tetragonal GeN4Sc2Zn in I-4, biaxial ε∥ = +0.8%, (110) plane
functional: r²SCAN
remark: without LO-TO splitting
highest phonon wavenumber at q = 0 (without LO–TO splitting): 693 cm^-1

rhombohedral AgSn3 in R-3m
functional: PET-OMat-S (machine-learned potential)
remark: without LO-TO splitting
highest phonon wavenumber at q = 0 (without LO–TO splitting): 120 cm^-1

orthorhombic LaN2OTa in Pmc2_1
functional: HSE06
remark: without LO-TO splitting
highest phonon wavenumber at q = 0 (without LO–TO splitting): 942 cm^-1

monoclinic ordered SnS0.25Se0.5Te0.25 in P2/m
functional: PBEsol
remark: without LO-TO splitting
highest phonon wavenumber at q = 0 (without LO–TO splitting): 158 cm^-1

Al7In in Fm-3m
functional: PBEsol
remark: without LO-TO splitting
highest phonon wavenumber at q = 0 (without LO–TO splitting): 288 cm^-1

orthorhombic CaLaPdZn2 in Imm2, biaxial ε∥ = +2.4%, (100) plane
functional: r²SCAN
remark: without LO-TO splitting
highest phonon wavenumber at q = 0 (without LO–TO splitting): 206 cm^-1

rhombohedral Bi, uniaxial strain ε = +3% along [1-100]
functional: PBEsol
remark: doubtful: it relaxed to a cell whose proportions differ from the given one's by over 8%; without LO-TO splitting
highest phonon wavenumber at q = 0 (without LO–TO splitting): 96 cm^-1
experiment: unstrained Bi (A7, R-3m): highest zone-centre phonon 2.9 THz, or 96.7 cm⁻¹ (A1g mode, pump-probe coherent phonon)

HfZrAg2 in P4mm
functional: PET-OMAD-S (machine-learned potential)
remark: without LO-TO splitting
highest phonon wavenumber at q = 0 (without LO–TO splitting): 195 cm^-1

ZnIn2Se4 in P-42m
functional: PET-OMat-S (machine-learned potential)
remark: without LO-TO splitting
highest phonon wavenumber at q = 0 (without LO–TO splitting): 202 cm^-1

hexagonal NbS in P-6m2, biaxially strained by +2% in the (10-10) plane, cell otherwise fixed
functional: PBEsol
remark: without LO-TO splitting
highest phonon wavenumber at q = 0 (without LO–TO splitting): 341 cm^-1

orthorhombic B2Se4Sr in Cccm
functional: PET-OMAD-S+D3(BJ) (machine-learned potential)
remark: without LO-TO splitting
highest phonon wavenumber at q = 0 (without LO–TO splitting): 721 cm^-1

SrIn2O4 in Pnma
functional: r²SCAN
remark: without LO-TO splitting
highest phonon wavenumber at q = 0 (without LO–TO splitting): 604 cm^-1

rhombohedral CaCd2S4Zn in R3m
functional: r²SCAN
remark: without LO-TO splitting
highest phonon wavenumber at q = 0 (without LO–TO splitting): 344 cm^-1

Gd3AlC in Pm-3m, -3.6% biaxial strain in the (001) plane
functional: HSE06
remark: without LO-TO splitting
highest phonon wavenumber at q = 0 (without LO–TO splitting): 314 cm^-1

tetragonal Rh2TaZn in P4/mmm
functional: HISS
remark: without LO-TO splitting
highest phonon wavenumber at q = 0 (without LO–TO splitting): 205 cm^-1

tetragonal AcAgOTe in P4/nmm
functional: HSE06
remark: without LO-TO splitting
highest phonon wavenumber at q = 0 (without LO–TO splitting): 400 cm^-1